Simulation summary

Task: estimate the r2SCAN+D3(BJ)-ATM result for Ag₅Au₄In (C2/m, No. 12).
Answer: ΔE_f -0.10 eV/atom

Task: estimate the PBEsol result for LaRhGa (P63/mmc).
Answer: ΔE_f -0.74 eV/atom

Q: What does r²SCAN give for BaBiF₂Sr (I4mm, No. 107) (remark: doubtful: it includes the strain energy of another functional's geometry)?
A: The ΔE_f is -2.91 eV/atom.

Q: What does SevenNet-l3i5 (machine-learned potential) give for Nb4Co3PtGe4 (Pm)?
A: The ΔE_f is -0.51 eV/atom.